Relaxed structures from a DFT study of Cl on C's site next to Ga on Si's site in SiC (P63mc)

They can include metastable forms and reference structures, such as a clean host or a free molecule. Learned potentials proposed many of the starting structures, and made any amorphous part.

A periodic cell (C199ClGaSi199, charge +1, net moment 1 μB), relaxed in DD-r2SCAN (15.1% exact exchange):
400
Lattice="15.3472 0 0 -7.6736 13.291 0 0 0 20.0951" pbc="T T T"
C 1.644 2.723 1.83
C 13.702 2.723 1.831
C 7.673 13.164 1.831
C 3.07 0.004 1.884
C 6.139 0 1.883
C 9.207 0 1.883
C 12.277 0.004 1.884
C 4.627 2.663 1.879
C 7.673 2.66 1.88
C 10.719 2.663 1.879
C -0.001 5.316 1.89
C 3.084 5.336 1.88
C 6.142 5.319 1.879
C 9.204 5.319 1.879
C 12.263 5.336 1.88
C -1.535 7.977 1.884
C 1.534 7.977 1.884
C 4.605 7.975 1.88
C 7.673 7.968 1.875
C 10.741 7.975 1.88
C -3.07 10.633 1.884
C -0.001 10.634 1.883
C 3.069 10.633 1.884
C 6.13 10.612 1.878
C 9.216 10.612 1.878
Ga 0 1.77 2.127
Si 3.092 1.785 2.483
Si 6.148 1.773 2.504
Si 9.198 1.773 2.504
Si 12.254 1.785 2.483
Si -1.558 4.446 2.484
Si 1.557 4.446 2.484
Si 4.613 4.436 2.503
Si 7.673 4.432 2.507
Si 10.733 4.436 2.503
Si -3.076 7.099 2.504
Si -0.001 7.094 2.508
Si 3.075 7.099 2.504
Si 6.14 7.089 2.507
Si 9.207 7.089 2.507
Si -4.602 9.739 2.51
Si -1.535 9.75 2.51
Si 1.534 9.75 2.51
Si 4.601 9.739 2.51
Si 7.673 9.735 2.502
Si -6.136 12.381 2.488
Si -3.069 12.405 2.509
Si -0.001 12.404 2.509
Si 3.068 12.405 2.509
Si 6.135 12.381 2.488
C 3.094 1.776 4.398
C 6.149 1.769 4.399
C 9.197 1.769 4.399
C 12.252 1.776 4.398
C 4.61 4.435 4.401
C 7.673 4.43 4.401
C 10.737 4.435 4.401
C -1.55 4.462 4.398
C 1.549 4.462 4.398
C -3.072 7.102 4.399
C -0.001 7.092 4.402
C 3.071 7.102 4.399
C 6.137 7.086 4.401
C 9.209 7.086 4.401
C -4.598 9.735 4.403
C 4.597 9.735 4.403
C 7.673 9.724 4.391
C -1.534 9.75 4.402
C 1.533 9.75 4.402
C -6.095 12.381 4.382
C -3.067 12.407 4.402
C -0.001 12.405 4.401
C 3.066 12.407 4.402
C 6.094 12.381 4.382
Cl 0 1.765 4.48
Si 4.649 2.668 5.028
Si 7.673 2.661 5.025
Si 10.697 2.668 5.028
Si -0.001 5.338 5.034
Si 6.146 5.322 5.025
Si 9.2 5.322 5.025
Si 3.101 5.357 5.028
Si 12.245 5.357 5.028
Si -1.536 7.984 5.024
Si 1.535 7.984 5.024
Si 4.607 7.976 5.025
Si 7.673 7.965 5.023
Si 10.739 7.976 5.025
Si -3.071 10.63 5.024
Si -0.001 10.634 5.024
Si 3.07 10.63 5.024
Si 6.139 10.599 5.038
Si 9.207 10.599 5.038
Si -4.594 13.281 5.031
Si -1.531 13.287 5.025
Si 1.53 13.287 5.025
Si 4.593 13.281 5.031
Si 1.819 2.83 5.142
Si 13.527 2.83 5.142
Si 7.673 12.702 5.238
C 3.07 -0.001 6.909
C 6.139 0.001 6.908
C 9.207 0.001 6.908
C 12.276 -0.001 6.909
C 1.553 2.674 6.936
C 4.611 2.661 6.912
C 7.673 2.658 6.908
C 10.735 2.661 6.912
C 13.793 2.674 6.936
C -0.001 5.323 6.909
C 3.075 5.323 6.912
C 6.14 5.317 6.91
C 9.206 5.317 6.91
C 12.271 5.323 6.912
C -4.604 7.972 6.909
C -1.536 7.977 6.907
C 1.535 7.977 6.907
C 4.603 7.971 6.909
C 7.673 7.973 6.91
C -6.122 10.616 6.924
C -3.067 10.634 6.908
C -0.001 10.634 6.907
C 3.066 10.634 6.908
C 6.121 10.616 6.924
C -0.001 0.004 6.969
Si 4.61 0.885 7.542
Si 7.673 0.886 7.54
Si 10.736 0.885 7.542
Si 6.147 3.548 7.544
Si 9.199 3.548 7.544
Si -1.54 6.213 7.543
Si 1.539 6.213 7.543
Si 4.611 6.209 7.544
Si 7.673 6.204 7.541
Si 10.735 6.209 7.544
Si -3.072 8.863 7.539
Si -0.001 8.864 7.539
Si 3.071 8.863 7.539
Si 6.134 8.852 7.547
Si 9.212 8.852 7.547
Si -4.599 11.509 7.546
Si -1.534 11.518 7.538
Si 1.533 11.518 7.538
Si 4.598 11.509 7.546
Si 7.673 11.481 7.548
Si 1.547 0.879 7.553
Si 13.799 0.879 7.553
Si -0.001 3.567 7.551
Si 3.104 3.566 7.575
Si 12.242 3.566 7.575
C 1.537 0.888 9.431
C 4.604 0.887 9.428
C 7.673 0.887 9.427
C 10.742 0.887 9.428
C 13.809 0.888 9.431
C -0.001 3.544 9.427
C 3.074 3.548 9.443
C 6.14 3.545 9.43
C 9.206 3.545 9.43
C 12.272 3.548 9.443
C -1.536 6.203 9.428
C 1.535 6.203 9.428
C 4.605 6.203 9.43
C 7.673 6.202 9.429
C 10.741 6.203 9.43
C -3.071 8.861 9.427
C -0.001 8.862 9.426
C 3.07 8.861 9.427
C 6.138 8.856 9.433
C 9.208 8.856 9.433
C -4.604 11.52 9.431
C -1.535 11.519 9.426
C 1.534 11.519 9.426
C 4.603 11.52 9.431
C 7.673 11.507 9.439
Si -0.001 10.634 10.049
Si 6.14 -0.001 10.05
Si 9.206 -0.001 10.05
Si 1.536 2.658 10.057
Si 4.611 2.657 10.058
Si 7.673 2.657 10.052
Si 10.735 2.657 10.058
Si 13.81 2.658 10.057
Si -3.072 5.324 10.059
Si -0.001 5.321 10.053
Si 3.071 5.324 10.059
Si 6.14 5.318 10.053
Si 9.206 5.318 10.053
Si -4.605 7.975 10.053
Si -1.535 7.978 10.051
Si 1.534 7.978 10.051
Si 4.604 7.975 10.053
Si 7.673 7.972 10.055
Si -3.069 10.633 10.051
Si 3.068 10.633 10.051
Si 6.137 10.628 10.056
Si 9.209 10.628 10.056
Si -4.601 13.289 10.055
Si 4.6 13.289 10.055
Si 7.673 13.284 10.05
C -0.001 0 11.931
C 3.07 0.001 11.934
C 6.139 0 11.931
C 9.207 0 11.931
C 12.277 0.001 11.934
C -1.535 2.659 11.933
C 1.534 2.659 11.933
C 4.605 2.658 11.935
C 7.673 2.658 11.932
C 10.741 2.658 11.935
C -3.07 5.319 11.935
C -0.001 5.317 11.932
C 3.069 5.319 11.935
C 6.138 5.317 11.933
C 9.208 5.317 11.933
C -4.604 7.975 11.933
C -1.535 7.976 11.932
C 1.534 7.976 11.932
C 4.603 7.975 11.933
C 7.673 7.974 11.935
C -6.138 10.632 11.936
C -3.069 10.633 11.932
C -0.001 10.633 11.931
C 3.068 10.633 11.932
C 6.136 10.632 11.936
Si -0.001 1.771 12.562
Si 3.07 1.772 12.563
Si 6.14 1.771 12.562
Si 9.206 1.771 12.562
Si 12.276 1.772 12.563
Si -1.535 4.432 12.563
Si 1.534 4.432 12.563
Si 4.605 4.431 12.562
Si 7.673 4.43 12.562
Si 10.741 4.431 12.562
Si -3.069 7.092 12.563
Si -0.001 7.091 12.561
Si 3.068 7.092 12.563
Si 6.138 7.089 12.562
Si 9.208 7.089 12.562
Si -4.603 9.747 12.562
Si -1.535 9.748 12.562
Si 1.533 9.748 12.562
Si 4.602 9.747 12.562
Si 7.673 9.746 12.562
Si -6.139 12.404 12.561
Si -3.069 12.404 12.562
Si -0.001 12.405 12.561
Si 3.068 12.404 12.562
Si 6.138 12.404 12.561
C -0.001 1.772 14.449
C 3.069 1.773 14.449
C 6.14 1.771 14.448
C 9.207 1.771 14.448
C 12.277 1.773 14.449
C -1.535 4.431 14.449
C 1.534 4.431 14.449
C 4.604 4.431 14.449
C 7.673 4.43 14.449
C 10.742 4.431 14.449
C -3.069 7.091 14.449
C -0.001 7.09 14.45
C 3.068 7.091 14.449
C 6.138 7.089 14.45
C 9.208 7.089 14.45
C -4.603 9.747 14.449
C 4.601 9.747 14.449
C 7.673 9.747 14.449
C -6.139 12.405 14.449
C -3.069 12.405 14.45
C -0.001 12.405 14.45
C 3.068 12.405 14.45
C 6.138 12.405 14.449
C -1.535 9.747 14.45
C 1.534 9.747 14.45
Si -0.001 -0.001 15.069
Si 3.069 0 15.069
Si 6.139 0 15.07
Si 9.207 0 15.07
Si 12.277 0 15.069
Si -1.536 2.659 15.069
Si 1.534 2.659 15.069
Si 4.606 2.658 15.066
Si 7.673 2.658 15.069
Si 10.74 2.658 15.066
Si -3.07 5.32 15.067
Si -0.001 5.318 15.07
Si 3.069 5.32 15.067
Si 6.138 5.317 15.069
Si 9.208 5.317 15.069
Si -4.604 7.976 15.069
Si -1.535 7.976 15.071
Si 1.534 7.976 15.071
Si 4.603 7.976 15.069
Si 7.673 7.975 15.069
Si -6.137 10.632 15.066
Si -3.069 10.633 15.071
Si -0.001 10.633 15.071
Si 3.068 10.633 15.071
Si 6.136 10.632 15.066
C 4.608 2.658 16.947
C 10.738 2.658 16.947
C -3.071 5.321 16.947
C 3.07 5.321 16.947
C -6.136 10.63 16.947
C 6.135 10.63 16.947
C 3.07 0 16.953
C 6.139 0 16.954
C 9.207 0 16.954
C 12.276 0 16.953
C -1.537 2.66 16.952
C 1.536 2.66 16.952
C 7.673 2.658 16.952
C -0.001 5.318 16.953
C 6.139 5.317 16.951
C 9.208 5.317 16.951
C -4.604 7.976 16.952
C -1.535 7.976 16.955
C 1.534 7.976 16.955
C 4.603 7.976 16.952
C 7.673 7.974 16.951
C -3.069 10.633 16.954
C -0.001 10.633 16.955
C 3.068 10.633 16.954
C 7.673 13.289 16.952
Si 1.535 0.886 17.577
Si 4.605 0.887 17.579
Si 7.673 0.886 17.581
Si 10.741 0.887 17.579
Si 13.811 0.886 17.577
Si -0.001 3.546 17.577
Si 6.14 3.545 17.577
Si 9.206 3.545 17.577
Si 3.078 3.55 17.565
Si 12.268 3.55 17.565
Si -1.536 6.204 17.58
Si 1.535 6.204 17.58
Si 4.605 6.205 17.577
Si 7.673 6.203 17.578
Si 10.741 6.205 17.577
Si -3.07 8.862 17.581
Si -0.001 8.862 17.582
Si 3.069 8.862 17.581
Si 6.138 8.859 17.577
Si 9.208 8.859 17.577
Si -4.605 11.519 17.58
Si -1.535 11.519 17.582
Si 1.534 11.519 17.582
Si 4.603 11.519 17.58
Si 7.673 11.508 17.565
C 3.092 3.558 19.445
C 12.254 3.558 19.445
C 7.673 11.493 19.445
C 1.534 0.887 19.469
C 4.605 0.888 19.471
C 7.673 0.887 19.472
C 10.741 0.888 19.471
C 13.812 0.887 19.469
C -0.001 3.545 19.47
C 6.143 3.547 19.467
C 9.203 3.547 19.467
C -1.536 6.203 19.473
C 1.535 6.203 19.473
C 4.608 6.206 19.468
C 7.673 6.202 19.467
C 10.738 6.206 19.468
C -3.07 8.861 19.473
C -0.001 8.862 19.473
C 3.069 8.861 19.473
C 6.138 8.856 19.466
C 9.209 8.856 19.466
C -4.605 11.519 19.472
C -1.536 11.52 19.473
C 1.534 11.52 19.473
C 4.604 11.519 19.472
Si 3.07 0.001 20.088
Si 6.139 0 20.091
Si 9.207 0 20.091
Si 12.276 0.001 20.088
Si 1.57 2.679 20.054
Si 4.614 2.662 20.084
Si 7.673 2.659 20.088
Si 10.732 2.662 20.084
Si 13.777 2.679 20.055
Si -0.001 5.318 20.089
Si 3.077 5.324 20.084
Si 6.141 5.318 20.087
Si 9.205 5.318 20.087
Si 12.269 5.324 20.084
Si -4.606 7.975 20.089
Si -1.536 7.977 20.091
Si 1.535 7.977 20.091
Si 4.605 7.975 20.089
Si 7.673 7.972 20.086
Si -3.07 10.633 20.092
Si -0.001 10.634 20.092
Si 3.069 10.633 20.093
Si 6.137 10.623 20.086
Si 9.21 10.623 20.086
Si 7.673 13.249 20.057

A periodic cell (C199ClGaSi199), relaxed in DD-r2SCAN (15.1% exact exchange):
400
Lattice="15.3472 0 0 -7.6736 13.291 0 0 0 20.0951" pbc="T T T"
Si -1.536 7.978 -0.001
Si 1.535 7.978 -0.001
Si -3.072 10.634 0.001
Si 0 10.634 0
Si 3.071 10.634 0.001
C 1.643 2.724 1.833
C 13.704 2.724 1.833
C 7.673 13.165 1.831
C 3.071 0.005 1.878
C 6.14 0.001 1.883
C 9.207 0.001 1.883
C 12.275 0.005 1.878
C 4.627 2.663 1.879
C 7.673 2.66 1.88
C 10.72 2.663 1.879
C 0 5.318 1.89
C 3.084 5.337 1.88
C 6.143 5.318 1.879
C 9.204 5.318 1.879
C 12.263 5.337 1.88
C -1.536 7.978 1.884
C 1.535 7.978 1.884
C 4.607 7.976 1.881
C 7.673 7.965 1.869
C 10.74 7.976 1.881
C -3.072 10.634 1.886
C 0 10.634 1.884
C 3.071 10.634 1.886
C 6.132 10.613 1.877
C 9.215 10.613 1.877
Ga 0 1.768 2.153
Si 3.091 1.784 2.486
Si 6.148 1.773 2.506
Si 9.199 1.773 2.506
Si 12.256 1.784 2.486
Si -1.558 4.447 2.487
Si 1.557 4.447 2.487
Si 4.613 4.436 2.505
Si 7.673 4.432 2.508
Si 10.734 4.436 2.505
Si -3.078 7.101 2.508
Si 0 7.095 2.51
Si 3.077 7.101 2.508
Si 6.141 7.09 2.509
Si 9.206 7.09 2.509
Si -4.608 9.742 2.523
Si 4.607 9.742 2.523
Si 7.673 9.731 2.506
Si -1.536 9.751 2.513
Si 1.536 9.751 2.513
Si -6.134 12.384 2.497
Si -3.071 12.406 2.511
Si 0 12.405 2.511
Si 3.07 12.406 2.511
Si 6.134 12.384 2.497
C 3.095 1.779 4.399
C 6.149 1.77 4.4
C 9.198 1.77 4.4
C 12.252 1.779 4.399
C 4.61 4.435 4.402
C 7.673 4.429 4.402
C 10.737 4.435 4.402
C -1.55 4.466 4.398
C 1.549 4.466 4.398
C -3.074 7.104 4.4
C 0 7.095 4.403
C 3.073 7.104 4.4
C 6.136 7.082 4.401
C 9.21 7.082 4.401
C -4.609 9.739 4.41
C 4.609 9.739 4.41
C 7.673 9.7 4.38
C -1.536 9.752 4.403
C 1.535 9.752 4.403
C -6.084 12.392 4.372
C -3.066 12.409 4.402
C 0 12.406 4.402
C 3.066 12.409 4.402
C 6.083 12.392 4.372
Cl 0 1.764 4.495
Si 4.644 2.667 5.029
Si 7.673 2.66 5.025
Si 10.703 2.667 5.029
Si 0 5.339 5.033
Si 6.145 5.322 5.026
Si 9.202 5.322 5.026
Si 3.1 5.357 5.028
Si 12.246 5.357 5.028
Si -1.538 7.985 5.024
Si 1.537 7.985 5.024
Si 4.61 7.983 5.026
Si 7.673 7.962 5.021
Si 10.736 7.983 5.026
Si -3.081 10.63 5.024
Si 0 10.635 5.024
Si 3.08 10.63 5.024
Si -4.601 13.28 5.028
Si -1.533 13.286 5.025
Si 1.533 13.286 5.025
Si 4.601 13.28 5.028
Si 1.813 2.829 5.14
Si 13.533 2.829 5.14
Si 6.181 10.624 5.059
Si 9.166 10.624 5.059
Si 7.673 12.594 5.283
C 3.068 -0.001 6.91
C 6.139 0.001 6.908
C 9.207 0.001 6.908
C 12.279 -0.001 6.91
C 1.557 2.678 6.937
C 4.612 2.66 6.913
C 7.673 2.658 6.909
C 10.734 2.66 6.913
C 13.789 2.678 6.937
C 0 5.323 6.91
C 3.076 5.323 6.912
C 6.141 5.315 6.911
C 9.206 5.315 6.911
C 12.271 5.323 6.912
C -1.536 7.977 6.908
C 1.535 7.977 6.908
C 4.601 7.966 6.911
C 7.673 7.971 6.912
C 10.745 7.966 6.911
C -6.1 10.598 6.942
C -3.064 10.634 6.908
C 0 10.635 6.908
C 3.063 10.634 6.908
C 6.1 10.598 6.942
C 0 0.031 6.977
Si 4.606 0.883 7.54
Si 7.673 0.885 7.538
Si 10.74 0.883 7.54
Si 6.146 3.547 7.543
Si 9.2 3.547 7.543
Si 0 3.561 7.547
Si -1.54 6.213 7.541
Si 1.539 6.213 7.541
Si 4.611 6.207 7.542
Si 7.673 6.205 7.54
Si 10.736 6.207 7.542
Si -3.075 8.864 7.537
Si 0 8.864 7.537
Si 3.074 8.864 7.537
Si -4.6 11.505 7.547
Si -1.534 11.518 7.535
Si 1.534 11.518 7.535
Si 4.599 11.505 7.547
Si 7.673 11.481 7.483
Si 1.538 0.882 7.55
Si 13.809 0.882 7.55
Si 3.102 3.565 7.57
Si 12.244 3.565 7.57
Si 6.129 8.85 7.551
Si 9.217 8.85 7.551
C 1.54 0.889 9.433
C 4.605 0.887 9.429
C 7.673 0.886 9.427
C 10.741 0.887 9.429
C 13.807 0.889 9.433
C 0 3.544 9.427
C 3.075 3.549 9.442
C 6.14 3.544 9.431
C 9.207 3.544 9.431
C 12.272 3.549 9.442
C -1.536 6.203 9.428
C 1.535 6.203 9.428
C 4.605 6.202 9.431
C 7.673 6.199 9.43
C 10.742 6.202 9.431
C -3.071 8.861 9.428
C 0 8.861 9.426
C 3.07 8.861 9.428
C 6.14 8.851 9.438
C 9.207 8.851 9.438
C -4.602 11.521 9.435
C -1.535 11.519 9.426
C 1.534 11.519 9.426
C 4.602 11.521 9.435
C 7.673 11.505 9.42
Si -1.536 7.978 10.048
Si 1.535 7.978 10.048
Si -3.07 10.634 10.049
Si 0 10.634 10.047
Si 3.07 10.634 10.049
Si 6.145 10.631 10.045
Si 9.202 10.631 10.045
Si -1.534 13.289 10.048
Si 1.534 13.289 10.048
Si 7.673 13.275 10.037
Si 1.536 2.655 10.054
Si 4.61 2.656 10.055
Si 7.673 2.657 10.051
Si 10.737 2.656 10.055
Si 13.81 2.655 10.054
Si -3.072 5.322 10.056
Si 0 5.32 10.05
Si 3.072 5.322 10.056
Si 6.14 5.317 10.051
Si 9.207 5.317 10.051
Si 4.605 7.975 10.052
Si 7.673 7.971 10.055
Si 10.741 7.975 10.052
Si -4.602 13.289 10.053
Si 4.601 13.289 10.053
C 3.07 0 11.935
C 6.139 -0.001 11.931
C 9.208 -0.001 11.931
C 12.276 0 11.935
C -1.535 2.659 11.933
C 1.534 2.659 11.933
C 4.605 2.658 11.935
C 7.673 2.658 11.932
C 10.742 2.658 11.935
C -3.069 5.318 11.936
C 0 5.317 11.932
C 3.069 5.318 11.936
C 6.139 5.316 11.933
C 9.208 5.316 11.933
C -4.603 7.974 11.934
C -1.534 7.975 11.932
C 1.534 7.975 11.932
C 4.602 7.974 11.934
C 7.673 7.972 11.937
C -6.138 10.631 11.933
C -3.068 10.633 11.933
C 0 10.633 11.932
C 3.068 10.633 11.933
C 6.137 10.631 11.933
C -7.674 13.29 11.927
Si 0 1.769 12.558
Si 3.069 1.771 12.561
Si 6.14 1.77 12.561
Si 9.207 1.77 12.561
Si 12.277 1.771 12.561
Si -1.535 4.431 12.562
Si 1.534 4.431 12.562
Si 4.605 4.431 12.561
Si 7.673 4.43 12.561
Si 10.742 4.431 12.561
Si -3.069 7.091 12.562
Si 0 7.09 12.56
Si 3.069 7.091 12.562
Si 6.138 7.089 12.562
Si 9.208 7.089 12.562
Si -4.604 9.747 12.559
Si -1.535 9.748 12.561
Si 1.534 9.748 12.561
Si 4.604 9.747 12.559
Si 7.673 9.747 12.559
Si -6.14 12.403 12.558
Si -3.069 12.404 12.561
Si 0 12.404 12.56
Si 3.069 12.404 12.561
Si 6.139 12.403 12.558
C 0 1.772 14.448
C 3.069 1.773 14.449
C 6.14 1.771 14.448
C 9.207 1.771 14.448
C 12.277 1.773 14.449
C -1.534 4.431 14.449
C 1.534 4.431 14.449
C 4.604 4.431 14.449
C 7.673 4.43 14.449
C 10.743 4.431 14.449
C -3.068 7.091 14.449
C 0 7.089 14.45
C 3.068 7.091 14.449
C -4.602 9.747 14.448
C 4.602 9.747 14.448
C 7.673 9.747 14.448
C -6.139 12.405 14.448
C -3.069 12.405 14.45
C 0 12.405 14.449
C 3.068 12.405 14.45
C 6.138 12.405 14.448
C 6.138 7.089 14.45
C 9.209 7.089 14.45
C -1.534 9.747 14.45
C 1.534 9.747 14.45
Si 0 -0.001 15.068
Si 3.069 -0.001 15.069
Si 6.139 -0.001 15.07
Si 9.208 -0.001 15.07
Si 12.278 -0.001 15.069
Si -1.535 2.658 15.068
Si 1.534 2.658 15.068
Si 4.606 2.658 15.066
Si 7.673 2.658 15.069
Si 10.741 2.658 15.066
Si -3.07 5.319 15.067
Si 0 5.318 15.07
Si 3.069 5.319 15.067
Si 6.138 5.317 15.069
Si 9.208 5.317 15.069
Si -4.604 7.976 15.069
Si -1.535 7.976 15.071
Si 1.534 7.976 15.071
Si 4.603 7.976 15.069
Si 7.673 7.975 15.068
Si -6.138 10.632 15.065
Si -3.069 10.633 15.071
Si 0 10.633 15.072
Si 3.069 10.633 15.071
Si 6.137 10.632 15.065
C 4.608 2.658 16.946
C 10.739 2.658 16.946
C -3.07 5.321 16.948
C 3.07 5.321 16.948
C -6.136 10.631 16.946
C 6.135 10.631 16.946
C 3.07 0 16.952
C 6.139 0 16.954
C 9.207 0 16.954
C 12.277 0 16.952
C -1.537 2.66 16.952
C 1.536 2.66 16.952
C 7.673 2.658 16.951
C 0 5.318 16.953
C 6.139 5.317 16.951
C 9.208 5.317 16.951
C -4.603 7.976 16.952
C -1.535 7.976 16.955
C 1.534 7.976 16.955
C 4.603 7.976 16.952
C 7.673 7.974 16.951
C -3.069 10.633 16.954
C 0 10.634 16.956
C 3.069 10.633 16.954
C -7.674 13.289 16.951
Si 1.535 0.886 17.578
Si 4.605 0.887 17.579
Si 7.673 0.886 17.582
Si 10.742 0.887 17.579
Si 13.812 0.886 17.578
Si 0 3.546 17.578
Si 3.078 3.55 17.567
Si 6.14 3.545 17.578
Si 9.206 3.545 17.578
Si 12.269 3.55 17.567
Si -1.536 6.204 17.581
Si 1.535 6.204 17.581
Si 4.605 6.205 17.579
Si 7.673 6.202 17.577
Si 10.741 6.205 17.579
Si -3.07 8.862 17.583
Si 0 8.862 17.584
Si 3.07 8.862 17.583
Si 6.138 8.86 17.578
Si 9.209 8.86 17.578
Si -4.605 11.519 17.581
Si -1.535 11.519 17.584
Si 1.535 11.519 17.584
Si 4.604 11.519 17.581
Si 7.673 11.509 17.567
C 3.091 3.558 19.446
C 12.255 3.558 19.446
C 7.673 11.494 19.444
C 1.534 0.888 19.468
C 4.606 0.889 19.469
C 7.673 0.887 19.472
C 10.74 0.889 19.469
C 13.812 0.888 19.468
C 0 3.546 19.47
C 6.143 3.547 19.467
C 9.203 3.547 19.467
C -1.536 6.204 19.473
C 1.536 6.204 19.473
C 4.608 6.207 19.468
C 7.673 6.201 19.465
C 10.739 6.207 19.468
C -3.07 8.862 19.473
C 0 8.862 19.474
C 3.07 8.862 19.473
C 6.138 8.856 19.466
C 9.209 8.856 19.466
C -4.605 11.519 19.471
C -1.536 11.519 19.474
C 1.535 11.519 19.474
C 4.605 11.519 19.471
Si 3.071 0.002 20.089
Si 6.139 0.001 20.093
Si 9.208 0.001 20.093
Si 12.276 0.002 20.089
Si 1.568 2.678 20.06
Si 4.613 2.662 20.086
Si 7.673 2.659 20.09
Si 10.733 2.662 20.086
Si 13.779 2.678 20.06
Si 0 5.318 20.091
Si 3.078 5.324 20.087
Si 6.141 5.318 20.088
Si 9.205 5.318 20.088
Si 12.269 5.324 20.087
Si 4.606 7.977 20.093
Si 7.673 7.971 20.086
Si 10.74 7.977 20.093
Si 6.138 10.624 20.091
Si 9.209 10.624 20.091
Si 7.673 13.251 20.063
